First-principles data

At the r2SCAN level, an O atom (bonded to 1 In, 1 Ga and 1 Zn; 3.96 Å from the defect) at an O vacancy holding one H (charge +1; as H on metal; the missing O was bonded to 3 In; nearest metals In at 2.0 Å, In at 2.1 Å, In at 2.3 Å, Zn at 2.8 Å and Ga at 3.3 Å) in amorphous oxide with a metal composition of In:Ga:Zn = 3:1:1 (remark: such values missed their lab check; a learned potential made the glass; includes a lasting rearrangement of the glass) shows a quadrupole coupling C_Q of ¹⁷O of 5.20 MHz and a field-gradient asymmetry η of 0.31.

According to LAK on r2SCAN geometries, an O atom (bonded to 3 Ga at 1.89 to 1.90 Å) in amorphous ternary oxide containing indium and gallium in a mole ratio of 1 to 5 (defect-free, melt-quenched sample 4) (remark: such values missed their lab check; a learned potential made the glass) has a quadrupole coupling C_Q of ¹⁷O of 4.51 MHz.

According to HSE06 on r2SCAN geometries, an O atom (bonded to 4 Zn; 3.72 Å from the defect) at an O vacancy (charge +2; the missing O was bonded to 2 Ga and 1 Zn; nearest metals Zn at 2.6 Å, Ga at 2.9 Å, Ga at 3.0 Å, Zn at 3.1 Å and Zn at 3.2 Å) in amorphous oxide with a metal composition of In:Ga:Zn = 1:1:2 (remark: such values missed their lab check; a learned potential made the glass; includes a lasting rearrangement of the glass) has a quadrupole coupling C_Q of ¹⁷O of -2.70 MHz.

At the r2SCAN level, an O atom (bonded to 1 Ga and 2 Zn; 3.08 Å from the defect) at interstitial H (charge -1; as H on metal; nearest metals Zn at 1.7 Å, Zn at 1.7 Å, Zn at 3.2 Å, Ga at 3.3 Å and Ga at 3.3 Å) in amorphous ternary oxide containing gallium and zinc in a mole ratio of 1 to 1 (remark: such values missed their lab check; a learned potential made the glass; usually not the lowest form at this charge) shows a quadrupole coupling C_Q of ¹⁷O of 5.26 MHz and a field-gradient asymmetry η of 0.22.

At the HSE06 on r2SCAN geometries level, an O atom (bonded to 4 In; to 3 In and 1 Zn without the defect; 2.44 Å from the defect) at an O vacancy with one H 2.3 Å away (charge -1; as H on metal; the missing O was bonded to 1 In and 3 Zn; the metals nearest to the vacant site are In at 1.5 Å, Zn at 1.7 Å, Zn at 1.9 Å, Zn at 2.4 Å and Zn at 3.4 Å) in amorphous ternary oxide containing indium and zinc in a mole ratio of 1 to 1 (remark: such values missed their lab check; a learned potential made the glass; it may ionize in a larger cell; metals trap two of the electrons, and in HSE06 such forms are almost never as stable as charge +1) shows a quadrupole coupling C_Q of ¹⁷O of 3.27 MHz.

According to HSE06 on r2SCAN geometries, an O atom (bonded to 1 In and 3 Zn; 3.04 Å from the defect) at an O vacancy (charge 0; the missing O was bonded to 2 In and 2 Zn; nearest metals In at 1.6 Å, In at 1.9 Å, Zn at 2.3 Å, Zn at 2.7 Å and Zn at 2.9 Å) in amorphous oxide with a metal composition of In:Ga:Zn = 5:1:6 (remark: such values missed their lab check; a learned potential made the glass) has a quadrupole coupling C_Q of ¹⁷O of 1.79 MHz.

According to LAK on r2SCAN geometries, an O atom (bonded to 2 Ga and 1 Zn at 1.84 to 2.00 Å) in amorphous ternary oxide containing gallium and zinc in a mole ratio of 2 to 1 (defect-free, melt-quenched sample 5) (remark: such values missed their lab check; a learned potential made the glass) has a quadrupole coupling C_Q of ¹⁷O of 5.05 MHz.

According to HSE06 on r2SCAN geometries, an O atom (bonded to 3 Zn; to 1 In and 3 Zn without the defect; 1.48 Å from the defect) at an O vacancy holding two H (charge +2; as one H on metal and a hydroxyl; the missing O was bonded to 3 In and 1 Zn; nearest metals In at 2.0 Å, Zn at 2.3 Å, In at 2.4 Å, In at 2.8 Å and Zn at 2.8 Å) in amorphous oxide with a metal composition of In:Ga:Zn = 2:1:3 (remark: such values missed their lab check; a learned potential made the glass; the sign means little, as η is near 1) has a quadrupole coupling C_Q of ¹⁷O of 3.12 MHz.

According to LAK on r2SCAN geometries, an O atom (bonded to 2 In and 1 Zn; 3.60 Å from the defect) at two interstitial H from a split H2 (charge 0; as one H on metal and a hydroxyl; the metals nearest to either H are In at 1.9 Å, Zn at 2.4 Å, Zn at 2.4 Å, Zn at 2.5 Å and Zn at 2.5 Å) in amorphous In-Ga-Zn oxide (In:Ga:Zn = 2:1:2) (remark: such values missed their lab check; a learned potential made the glass) has a quadrupole coupling C_Q of ¹⁷O of 4.29 MHz.

At the LAK on r2SCAN geometries level, an O atom (bonded to 2 Ga and 1 Zn at 1.83 to 2.00 Å) (the higher in coupling of 2 such) in amorphous ternary oxide containing gallium and zinc in a mole ratio of 1 to 2 (defect-free, melt-quenched sample 4) (remark: such values missed their lab check; a learned potential made the glass) shows a quadrupole coupling C_Q of ¹⁷O of 4.99 MHz.

At the r2SCAN level, an O atom (bonded to 1 In and 2 Ga; 3.99 Å from the defect) at an O vacancy with one H 4.3 Å away (charge +1; as H on metal; the missing O was bonded to 1 In and 2 Ga; the metals nearest to the vacant site are Ga at 1.9 Å, In at 2.0 Å, Ga at 2.3 Å, In at 2.9 Å and Ga at 3.5 Å) in amorphous ternary oxide containing indium and gallium in a mole ratio of 1 to 2 (remark: such values missed their lab check; a learned potential made the glass) shows a quadrupole coupling C_Q of ¹⁷O of 3.93 MHz and a field-gradient asymmetry η of 0.28.

At the LAK on r2SCAN geometries level, an O atom (bonded to 4 In; 3.81 Å from the defect) (the higher in coupling of 2 such) at an O vacancy holding one H (charge -1; as H on metal; the missing O was bonded to 1 In and 2 Ga; nearest metals Ga at 1.6 Å, In at 1.7 Å, Ga at 2.1 Å, In at 3.5 Å and In at 3.6 Å) in amorphous In-Ga-Zn oxide (In:Ga:Zn = 4:1:1) (remark: such values missed their lab check; a learned potential made the glass; it may ionize in a larger cell; metals trap two of the electrons, and in HSE06 such forms are almost never as stable as charge +1) shows a quadrupole coupling C_Q of ¹⁷O of 2.12 MHz.

According to LAK on r2SCAN geometries, an O atom (bonded to 3 Ga; 3.60 Å from the defect) at interstitial H (charge +1; as a hydroxyl; nearest metals Ga at 2.5 Å, Ga at 2.6 Å, Ga at 2.6 Å, Ga at 2.7 Å and Ga at 3.3 Å) in amorphous Ga-Zn oxide (Ga:Zn = 5:1) (remark: such values missed their lab check; a learned potential made the glass; includes a lasting rearrangement of the glass) has a quadrupole coupling C_Q of ¹⁷O of -4.48 MHz.

At the r2SCAN level, an O atom (bonded to 2 In and 2 Zn; 3.99 Å from the defect) at interstitial H (charge -1; as H on metal; nearest metals In at 1.8 Å, Zn at 1.8 Å, Zn at 2.8 Å, Zn at 2.9 Å and Zn at 3.0 Å) in amorphous ternary oxide containing indium and zinc in a mole ratio of 1 to 5 (remark: such values missed their lab check; a learned potential made the glass; usually not the lowest form at this charge) shows a quadrupole coupling C_Q of ¹⁷O of -2.28 MHz and a field-gradient asymmetry η of 0.33.

According to HSE06 on r2SCAN geometries, an O atom (bonded to 3 Ga; 2.64 Å from the defect) at an O vacancy holding one H (charge -1; as H on metal; the missing O was bonded to 3 Ga; nearest metals Ga at 1.5 Å, Ga at 1.7 Å, Ga at 2.0 Å, Ga at 3.1 Å and Ga at 3.3 Å) in Ga2O3 (amorphous) (remark: such values missed their lab check; a learned potential made the glass; metals trap two of the electrons) has a quadrupole coupling C_Q of ¹⁷O of 4.79 MHz.

At the LAK on r2SCAN geometries level, an O atom (bonded to 1 In and 3 Zn; 2.82 Å from the defect) at an O vacancy holding one H (charge +1; as H on metal; the missing O was bonded to 3 In; nearest metals In at 2.0 Å, In at 2.0 Å, In at 2.2 Å, Zn at 3.3 Å and In at 3.6 Å) in amorphous ternary oxide containing indium and zinc in a mole ratio of 5 to 1 (remark: such values missed their lab check; a learned potential made the glass) shows a quadrupole coupling C_Q of ¹⁷O of -2.24 MHz.

According to r2SCAN with semicore states, an O atom (bonded to 1 In and 2 Ga at 1.78 to 2.17 Å) in amorphous In-Ga-Zn oxide (In:Ga:Zn = 1:4:1) (defect-free, quenched sample 7) (remark: such values missed their lab check; a learned potential made the glass) has a quadrupole coupling C_Q of ¹⁷O of 4.92 MHz.

According to r2SCAN, an O atom (bonded to 2 In and 2 Ga; 2.00 Å from the defect) at an O vacancy with one H 2.4 Å away (charge -1; as H on metal; the missing O was bonded to 1 In, 1 Ga and 2 Zn; the metals nearest to the vacant site are In at 1.7 Å, In at 1.9 Å, Ga at 2.5 Å, In at 2.5 Å and In at 3.4 Å) in amorphous oxide with a metal composition of In:Ga:Zn = 3:2:1 (remark: such values missed their lab check; a learned potential made the glass; it may ionize in a larger cell; metals trap two of the electrons, and in HSE06 such forms are almost never as stable as charge +1) has a quadrupole coupling C_Q of ¹⁷O of -4.73 MHz and a field-gradient asymmetry η of 0.34.

According to r2SCAN, an O atom (bonded to 4 Zn; 2.69 Å from the defect) at an O vacancy holding two H (charge 0; as two H on metals; the missing O was bonded to 4 Zn; nearest metals Zn at 1.7 Å, Zn at 2.0 Å, Zn at 2.5 Å, Zn at 3.1 Å and Zn at 3.4 Å) in amorphous ternary oxide containing indium and zinc in a mole ratio of 1 to 3 (remark: such values missed their lab check; a learned potential made the glass; includes a lasting rearrangement of the glass) has a quadrupole coupling C_Q of ¹⁷O of -3.07 MHz and a field-gradient asymmetry η of 0.18.

At the LAK on r2SCAN geometries level, an O atom (of a hydroxyl; neighbours In at 2.12 Å (which has 6 O), Ga at 2.17 Å (6 O), In at 2.52 Å (4 O); H at 0.972 Å; 0.97 Å from the defect) at interstitial H (charge -1; as a hydroxyl; nearest metals In at 2.5 Å, Ga at 2.7 Å, In at 2.8 Å, In at 2.8 Å and Ga at 2.9 Å) in amorphous In-Ga oxide (In:Ga = 2:1) (remark: such values missed their lab check; a learned potential made the glass; it may ionize in a larger cell; metals trap two of the electrons, and in HSE06 such forms are almost never as stable as charge +1; includes a lasting rearrangement of the glass) shows a quadrupole coupling C_Q of ¹⁷O of -6.66 MHz and a field-gradient asymmetry η of 0.13.

At the LAK on r2SCAN geometries level, an O atom (bonded to 1 In, 1 Ga and 1 Zn; 3.28 Å from the defect) at an O vacancy holding one H (charge -1; as H on metal; the missing O was bonded to 1 In, 1 Ga and 2 Zn; nearest metals Ga at 1.7 Å, Zn at 1.9 Å, Zn at 1.9 Å, In at 2.6 Å and Ga at 3.2 Å) in amorphous In-Ga-Zn oxide (In:Ga:Zn = 4:2:3) (remark: such values missed their lab check; a learned potential made the glass; metals trap two of the electrons, and in HSE06 such forms are almost never as stable as charge +1) shows a quadrupole coupling C_Q of ¹⁷O of 5.75 MHz.

At the LAK on r2SCAN geometries level, an O atom (bonded to 1 In and 2 Ga; 3.69 Å from the defect) at an O vacancy holding one H (charge +1; as H on metal; the missing O was bonded to 2 In, 1 Ga and 1 Zn; nearest metals Ga at 2.1 Å, In at 2.2 Å, Zn at 2.3 Å, In at 2.9 Å and Ga at 3.5 Å) in amorphous oxide with a metal composition of In:Ga:Zn = 2:3:1 (remark: such values missed their lab check; a learned potential made the glass) shows a quadrupole coupling C_Q of ¹⁷O of 4.90 MHz.

According to r2SCAN, an O atom (bonded to 2 In and 2 Ga; 2.96 Å from the defect) at an O vacancy holding one H (charge -1; as H on metal; the missing O was bonded to 1 In, 1 Ga and 1 Zn; nearest metals Zn at 1.7 Å, In at 2.0 Å, Ga at 2.6 Å, Ga at 3.4 Å and Ga at 3.6 Å) in InGaZnO4 quenched into the amorphous state at 3 K ps⁻¹ (remark: such values missed their lab check; a learned potential made the glass; metals trap two of the electrons, and in HSE06 such forms are almost never as stable as charge +1) has a quadrupole coupling C_Q of ¹⁷O of -2.57 MHz and a field-gradient asymmetry η of 0.73.

At the LAK on r2SCAN geometries level, an O atom (bonded to 1 In, 1 Ga and 1 Zn at 1.84 to 2.12 Å) (the higher in coupling of 2 such) in amorphous oxide with a metal composition of In:Ga:Zn = 1:3:6 (defect-free, melt-quenched sample 5) (remark: such values missed their lab check; a learned potential made the glass) shows a quadrupole coupling C_Q of ¹⁷O of 5.00 MHz.

According to LAK on r2SCAN geometries, an O atom (bonded to 4 In; 3.40 Å from the defect) at an O vacancy holding one H (charge -1; as H on metal; the missing O was bonded to 3 In; nearest metals In at 1.7 Å, In at 2.3 Å, In at 2.5 Å, In at 3.0 Å and In at 3.0 Å) in amorphous ternary oxide containing indium and zinc in a mole ratio of 2 to 1 (remark: such values missed their lab check; a learned potential made the glass; the structure isn't a minimum in HSE06; it may ionize in a larger cell; metals trap two of the electrons, and in HSE06 such forms are almost never as stable as charge +1) has a quadrupole coupling C_Q of ¹⁷O of 2.34 MHz.

According to r2SCAN, an O atom (bonded to 4 In; 3.31 Å from the defect) at interstitial H (charge -1; as a hydroxyl; nearest metals Ga at 2.3 Å, Ga at 2.4 Å, In at 2.8 Å, In at 3.0 Å and In at 3.1 Å) in amorphous ternary oxide containing indium and gallium in a mole ratio of 3 to 1 (remark: such values missed their lab check; a learned potential made the glass; it may ionize in a larger cell; metals trap two of the electrons, and in HSE06 such forms are almost never as stable as charge +1) has a quadrupole coupling C_Q of ¹⁷O of -2.19 MHz and a field-gradient asymmetry η of 0.71.

According to LAK on r2SCAN geometries, an O atom (bonded to 1 In and 3 Zn at 1.96 to 2.20 Å) in amorphous In-Zn oxide (In:Zn = 1:2) (defect-free, quenched sample 6) (remark: such values missed their lab check; a learned potential made the glass) has a quadrupole coupling C_Q of ¹⁷O of -2.10 MHz.

At the r2SCAN level, an O atom (bonded to 4 In; 3.84 Å from the defect) at interstitial H (charge -1; as H on metal; nearest metals In at 1.9 Å, In at 2.0 Å, In at 2.8 Å, In at 3.3 Å and In at 3.6 Å) in In2O3 (amorphous) (remark: such values missed their lab check; a learned potential made the glass; usually not the lowest form at this charge) shows a quadrupole coupling C_Q of ¹⁷O of 1.71 MHz and a field-gradient asymmetry η of 0.10.

At the HSE06 on r2SCAN geometries level, an O atom (neighbours Ga at 1.82 Å (which has 3 O), Ga at 1.91 Å (4 O), Zn at 1.96 Å (4 O); 2.69 Å from the defect) at an O vacancy with one H 2.2 Å away (charge -1; as H on metal; the missing O was bonded to 3 Ga; the metals nearest to the vacant site are Ga at 1.6 Å, Ga at 1.6 Å, Ga at 2.5 Å, Ga at 3.2 Å and Ga at 3.3 Å) in amorphous oxide with a metal composition of In:Ga:Zn = 1:3:2 (remark: such values missed their lab check; a learned potential made the glass; metals trap two of the electrons, and in HSE06 such forms are almost never as stable as charge +1) shows a quadrupole coupling C_Q of ¹⁷O of 4.04 MHz and a field-gradient asymmetry η of 0.48.

At the LAK on r2SCAN geometries level, an O atom (neighbours Zn at 1.93 Å (which has 4 O), Zn at 1.97 Å (4 O), Zn at 1.98 Å (4 O), In at 2.40 Å (5 O); 3.06 Å from the defect) at an O vacancy (charge 0; the missing O was bonded to 3 In and 1 Zn; nearest metals Zn at 1.7 Å, In at 2.0 Å, In at 2.2 Å, In at 2.8 Å and Zn at 3.0 Å) in amorphous oxide with a metal composition of In:Ga:Zn = 5:1:3 (remark: such values missed their lab check; a learned potential made the glass; it may ionize in a larger cell) shows a quadrupole coupling C_Q of ¹⁷O of 5.02 MHz and a field-gradient asymmetry η of 0.51.

According to r2SCAN with semicore states, an O atom (bonded to 2 In and 2 Ga at 1.82 to 2.20 Å) in amorphous ternary oxide containing indium and gallium in a mole ratio of 1 to 1 (defect-free, melt-quenched sample 8) (remark: such values missed their lab check; a learned potential made the glass) has a quadrupole coupling C_Q of ¹⁷O of -2.12 MHz.